{"formula": "Sc4CS3", "sg": "I4/mmm", "case": "(100) surface, 5.0 Å film", "xc": "PBEsol", "DOS near EF (about ±0.2 eV) [states/eV per atom]": 0.425}
{"formula": "AuCu", "sg": "I41/amd", "xc": "LDA", "DOS near EF (about ±0.2 eV) [states/eV per atom]": 0.287, "average electron speed at the Fermi level [10⁵ m/s]": 11.20}
{"formula": "IrGe4", "sg": "Ccce", "case": "(001) surface, 11.4 Å film", "xc": "r2SCAN", "DOS near EF (about ±0.2 eV) [states/eV per atom]": 0.407}
{"formula": "MgYPt2Si2", "sg": "P-3m1, #164", "case": "(11-20)-oriented surface, 10.5 Å film", "xc": "HSE06", "DOS near EF (about ±0.2 eV) [states/eV per atom]": 0.383}
{"formula": "FePt2", "sg": "I41/amd, #141", "case": "(001)-oriented surface, 5.7 Å film", "xc": "HSE06", "DOS near EF (about ±0.2 eV) [states/eV per atom]": 0.521, "maximum local spin moment [Bohr magnetons]": 3.772}
{"formula": "Sc5Ag4Zn", "sg": "P4/mmm, #123", "case": "(110)-oriented surface, 7.2 Å film", "xc": "HSE06", "DOS near EF (about ±0.2 eV) [states/eV per atom]": 0.760}
{"formula": "Ag2In", "sg": "Cmcm, #63", "case": "(001)-oriented surface, 12.0 Å film", "xc": "r2SCAN+SOC", "DOS near EF (about ±0.2 eV) [states/eV per atom]": 0.274}
{"formula": "MgHf2S4", "sg": "C2/m, #12", "xc": "HSE12s", "DOS near EF (about ±0.2 eV) [states/eV per atom]": 0.312}
{"formula": "V3Mo3Si2", "sg": "R32", "case": "(10-10) surface, 7.8 Å film", "xc": "HSE06", "DOS near EF (about ±0.2 eV) [states/eV per atom]": 0.547}
{"formula": "3R-CaGe2", "sg": "R-3m, #166", "case": "(11-20)-oriented surface, 7.9 Å film", "xc": "r2SCAN", "DOS near EF (about ±0.2 eV) [states/eV per atom]": 0.528}
{"formula": "La2IrPd", "sg": "P4/mmm, #123", "case": "(110)-oriented surface, 5.0 Å film", "xc": "PBEsol", "remark": "doubtful", "DOS near EF (about ±0.2 eV) [states/eV per atom]": 0.549}
{"formula": "C54 TiGe2", "sg": "Fddd", "case": "(010) surface, 8.5 Å film", "xc": "LDA", "DOS near EF (about ±0.2 eV) [states/eV per atom]": 0.497}
{"formula": "PdIn", "sg": "P213, #198", "xc": "r2SCAN", "remark": "doubtful", "DOS near EF (about ±0.2 eV) [states/eV per atom]": 0.273}
{"formula": "BaRhIn2", "sg": "Cmcm, #63", "xc": "PBEsol", "DOS near EF (about ±0.2 eV) [states/eV per atom]": 0.515}
{"formula": "LiO3", "sg": "Imm2, #44", "case": "(100)-oriented surface, 6.8 Å film", "xc": "LDA", "DOS near EF (about ±0.2 eV) [states/eV per atom]": 0.402}
{"formula": "Ba2ScO4", "sg": "I4/mmm, #139", "case": "(100)-oriented surface, 6.2 Å film", "xc": "WC", "DOS near EF (about ±0.2 eV) [states/eV per atom]": 1.085}
{"formula": "SrAg2Bi2", "sg": "P4/nmm, #129", "case": "(100)-oriented surface, 9.5 Å film", "xc": "LDA", "DOS near EF (about ±0.2 eV) [states/eV per atom]": 0.394}
{"formula": "TaNb2Al", "sg": "P4/mmm", "xc": "r2SCAN+SOC", "DOS near EF (about ±0.2 eV) [states/eV per atom]": 0.601}
{"formula": "Sr2CaAu2", "sg": "P4/mbm, #127", "case": "(101)-oriented surface, 11.8 Å film", "xc": "MS-PBEl", "DOS near EF (about ±0.2 eV) [states/eV per atom]": 0.652}
{"formula": "CaYS2", "case": "thin (110)-oriented layer, about 11 Å thick ({100} on the underlying cubic axes), with Sr for the outermost Ca", "xc": "SOGGA", "DOS near EF (about ±0.2 eV) [states/eV per atom]": 0.288}
{"formula": "InSnBi", "sg": "P3m1", "case": "(11-20) surface, 8.5 Å film", "xc": "r2SCAN+SOC", "remark": "doubtful", "DOS near EF (about ±0.2 eV) [states/eV per atom]": 0.474}
{"formula": "Sr2Cu2Zn", "sg": "Immm, #71", "xc": "HSE06", "DOS near EF (about ±0.2 eV) [states/eV per atom]": 0.434}
{"formula": "Ca2Zn3Al", "sg": "Cm", "case": "(010) surface, 6.7 Å film", "xc": "r2SCAN", "DOS near EF (about ±0.2 eV) [states/eV per atom]": 0.573}
{"formula": "Ag3CuIn3", "sg": "P63/mmc, #194", "case": "(10-11)-oriented surface, 7.6 Å film", "xc": "HSEsol", "DOS near EF (about ±0.2 eV) [states/eV per atom]": 0.387}